## monoclinic Au3Co2NiO6 (C2/m)
HISS results
remark: not the ground state; doubtful: the cell and its end members may not have kept one structure
formation energy referenced to the R-3m phases of AuCoO2 and AuNiO2: -59.87 meV atom⁻¹